First-principles data

r2SCAN with HSE06 band edges predicts that antisite Nb on the Mg sublattice (NbMg) in Mg₂N₃Nb (C2/c) (remark: further charges may be stable) has a (3+/2+) thermodynamic transition level above the valence band edge of 1.65 eV and a (3+/2+) thermodynamic transition level below the conduction band edge of 0.66 eV. HSE06 gives B vacancy in Ca3BN3 (P4/mmm) a (1+/0) thermodynamic transition level above the valence band edge of 0.79 eV and a (1+/0) thermodynamic transition level below the conduction band edge of 0.53 eV. r2SCAN with HSE06 band edges gives a N interstitial (Nᵢ) in chalcopyrite AlGaN₂ (remark: further charges may be stable) a (3+/2+) thermodynamic transition level above the valence band edge of 0.09 eV. DD-RSH-CAM gives Li on Sr's site in SrCa3O4 (Pm-3m) (remark: further charges may be stable) a (1+/0) thermodynamic transition level above the valence band edge of 1.66 eV and a (1+/0) thermodynamic transition level below the conduction band edge of 5.10 eV. HSE06 predicts that substitutional N on the S site (NS) in stannite Cu₂GeS₄Zn (I4̄2m) has a (0/1−) thermodynamic transition level above the valence band edge of 0.50 eV and a (0/1−) thermodynamic transition level below the conduction band edge of 1.14 eV. r2SCAN with HSE06 band edges gives antisite W on the Zn sublattice (WZn) in F₂O₃WZn (Cmcm) (remark: further charges may be stable) a (4+/3+) thermodynamic transition level above the valence band edge of 2.98 eV, a (4+/3+) thermodynamic transition level below the conduction band edge of 2.06 eV, a (3+/2+) thermodynamic transition level above the valence band edge of 3.62 eV, a (3+/2+) thermodynamic transition level below the conduction band edge of 1.42 eV, a (2+/1+) thermodynamic transition level above the valence band edge of 3.86 eV and a (2+/1+) thermodynamic transition level below the conduction band edge of 1.18 eV. r²SCAN predicts that a Sr–vacancy defect pair (SrLa–VO) in rhombohedral AlLaO₃ (R3̄c) (remark: a level of Sr_La–v_O may be missing) has a (1+/0) thermodynamic transition level above the valence band edge of 2.95 eV and a (0/1−) thermodynamic transition level above the valence band edge of 3.42 eV. r2SCAN with HSE06 band edges predicts that O on Se's site in Mg2OSe (Pmmn) has a (1+/0) thermodynamic transition level above the valence band edge of 0.18 eV. HSE06 gives substitutional Sn on the P site (SnP) in ZB InP a (1+/0) thermodynamic transition level above the valence band edge of 0.19 eV, a (1+/0) thermodynamic transition level below the conduction band edge of 1.23 eV, a (0/1−) thermodynamic transition level above the valence band edge of 0.61 eV and a (0/1−) thermodynamic transition level below the conduction band edge of 0.80 eV. HSE06 gives a S vacancy (VS) in vysotskite (PdS) (remark: further charges may be stable) a (2+/1+) thermodynamic transition level above the valence band edge of 0.39 eV, a (2+/1+) thermodynamic transition level below the conduction band edge of 0.46 eV, a (1+/0) thermodynamic transition level above the valence band edge of 0.62 eV and a (1+/0) thermodynamic transition level below the conduction band edge of 0.24 eV. HSE06 predicts that a Zn vacancy (VZn) in minrecordite (C₂CaO₆Zn) (remark: further charges may be stable) has a (0/1−) thermodynamic transition level above the valence band edge of 1.14 eV and a (0/1−) thermodynamic transition level below the conduction band edge of 5.04 eV. r2SCAN with HSE06 band edges gives a H interstitial (Hᵢ) in H₂O₃PRb (P2₁/c) a (1+/1−) thermodynamic transition level above the valence band edge of 4.02 eV and a (1+/1−) thermodynamic transition level below the conduction band edge of 4.08 eV. DD-RSH-CAM gives the H interstitial (Hᵢ) in Cu₂HfSe₃ (C2/m) a (1+/1−) thermodynamic transition level above the valence band edge of 1.12 eV and a (1+/1−) thermodynamic transition level below the conduction band edge of 0.34 eV. HSE06 gives substitutional O on the As site (OAs) in As₄Ga₄HgSe (R3m) (3a position with (x, y, z) = (0, 0, 0.05)) a (1+/1−) thermodynamic transition level above the valence band edge of 0.77 eV and a (1+/1−) thermodynamic transition level below the conduction band edge of 0.21 eV. r2SCAN+rVV10 with HSE06 band edges predicts that substitutional Ba on the B site (BaB) in h-BN (P6₃/mmc) has a (1+/0) thermodynamic transition level above the valence band edge of 1.52 eV, a (1+/0) thermodynamic transition level below the conduction band edge of 4.00 eV, a (0/1−) thermodynamic transition level above the valence band edge of 2.40 eV and a (0/1−) thermodynamic transition level below the conduction band edge of 3.12 eV. HSE06 gives antisite Hf on the Cu sublattice (HfCu) in Cu₂HfSeTe₂ (C2/m) (Wyckoff site 4i, x = 0.05, y = 0, z = 0.16) a (2+/1+) thermodynamic transition level above the valence band edge of 0.03 eV, a (2+/1+) thermodynamic transition level below the conduction band edge of 0.86 eV, a (1+/0) thermodynamic transition level above the valence band edge of 0.57 eV and a (1+/0) thermodynamic transition level below the conduction band edge of 0.32 eV. HSE06 predicts that substitutional W on the Ta site (WTa) in S₃TaTl (Pnma) has a (1+/0) thermodynamic transition level above the valence band edge of 0.63 eV, a (1+/0) thermodynamic transition level below the conduction band edge of 0.46 eV, a (0/1−) thermodynamic transition level above the valence band edge of 1.00 eV and a (0/1−) thermodynamic transition level below the conduction band edge of 0.09 eV. r2SCAN with HSE06 band edges predicts that antisite Ta on the Mg sublattice (TaMg) in MgO₆Ta₂ (Pbcn) (remark: further charges may be stable) has a (1+/2−) thermodynamic transition level above the valence band edge of 5.13 eV and a (1+/2−) thermodynamic transition level below the conduction band edge of 0.63 eV. r2SCAN with HSE06 band edges gives W on Sb's site in LaSbO4 (P21/c) (remark: further charges may be stable) a (1+/1−) thermodynamic transition level above the valence band edge of 3.96 eV and a (1+/1−) thermodynamic transition level below the conduction band edge of 1.00 eV. r2SCAN with HSE06 band edges predicts that substitutional Nb on the Si site (NbSi) in N₂OSi₂ (Cmc2₁) has a (2−/3−) thermodynamic transition level above the valence band edge of 6.38 eV and a (2−/3−) thermodynamic transition level below the conduction band edge of 0.23 eV. HSE06 predicts that substitutional Sn on the Bi site (SnBi) in paraguanajuatite (Bi₂Se₃) (remark: further charges may be stable) has a (1+/1−) thermodynamic transition level above the valence band edge of 0.61 eV and a (1+/1−) thermodynamic transition level below the conduction band edge of 0.25 eV. HSE06 predicts that interstitial Hf in perovskite SrHfS3 (Pnma) (remark: further charges may be stable) has a (4+/3+) thermodynamic transition level above the valence band edge of 1.87 eV, a (4+/3+) thermodynamic transition level below the conduction band edge of 0.46 eV, a (3+/2+) thermodynamic transition level above the valence band edge of 2.09 eV, a (3+/2+) thermodynamic transition level below the conduction band edge of 0.24 eV, a (2+/1+) thermodynamic transition level above the valence band edge of 2.31 eV and a (2+/1+) thermodynamic transition level below the conduction band edge of 0.01 eV. HSE06 gives a Cl–La defect pair (ClO–LaAl) in alpha-Al₂O₃ (R3̄c) a (2+/1+) thermodynamic transition level above the valence band edge of 0.58 eV and a (2+/1+) thermodynamic transition level below the conduction band edge of 7.53 eV. HSE06 gives a Sn vacancy (VSn) in CaSnSr (Pnma) (remark: further charges may be stable) a (2+/1+) thermodynamic transition level above the valence band edge of 0.48 eV and a (2+/1+) thermodynamic transition level below the conduction band edge of 0.19 eV. HSE06 gives N vacancy in MgB9N (R-3m) (remark: further charges may be stable) a (1+/0) thermodynamic transition level above the valence band edge of 1.93 eV and a (1+/0) thermodynamic transition level below the conduction band edge of 0.44 eV. As measured, AsGa (F-43m) has a defect level above the valence band of 0.05 eV (for Au, acceptor, Hall effect) and a defect level above the valence band of 0.397 eV (for Au, acceptor, substitutional, DLTS). HSE06 gives substitutional Au on the Ga site (AuGa) in ZB AsGa (remark: further charges may be stable) a (0/1−) thermodynamic transition level above the valence band edge of 0.42 eV, a (0/1−) thermodynamic transition level below the conduction band edge of 0.93 eV, a (1−/2−) thermodynamic transition level above the valence band edge of 0.87 eV and a (1−/2−) thermodynamic transition level below the conduction band edge of 0.48 eV. DD-RSH-CAM gives a Be vacancy (VBe) in As₄Be₂GeSi (I4̄) (2a position with (x, y, z) = (0, 0, 0)) a (1−/2−) thermodynamic transition level above the valence band edge of 0.73 eV and a (1−/2−) thermodynamic transition level below the conduction band edge of 0.56 eV. HSE06 gives substitutional Ba on the Ge site (BaGe) in zinc-blende GeSi (F4̄3m) (remark: further charges may be stable) a (0/1−) thermodynamic transition level above the valence band edge of 0.39 eV, a (0/1−) thermodynamic transition level below the conduction band edge of 0.71 eV, a (1−/2−) thermodynamic transition level above the valence band edge of 0.71 eV and a (1−/2−) thermodynamic transition level below the conduction band edge of 0.39 eV. r2SCAN with HSE06 band edges gives substitutional Cr on the Hf site (CrHf) in Hf₃N₂O₃ (Cmcm) (8f site, fractional coordinates 0, 0.14, 0.56) a (2+/1+) thermodynamic transition level above the valence band edge of 0.75 eV and a (2+/1+) thermodynamic transition level below the conduction band edge of 3.82 eV. HSE06 predicts that the H interstitial (Hᵢ) in wurtzite BP (remark: further charges may be stable) has a (1+/1−) thermodynamic transition level above the valence band edge of 0.68 eV and a (1+/1−) thermodynamic transition level below the conduction band edge of 1.03 eV. r2SCAN with HSE06 band edges predicts that an O interstitial (Oᵢ) in Ca₂O₄Zr (Pbam) (remark: further charges may be stable) has a (0/2−) thermodynamic transition level above the valence band edge of 2.25 eV and a (0/2−) thermodynamic transition level below the conduction band edge of 3.22 eV. r2SCAN+rVV10 with HSE06 band edges predicts that antisite O on the Te sublattice (OTe) in LiO₂Rb₅Te (P4/mmm) has a (1+/0) thermodynamic transition level above the valence band edge of 0.61 eV.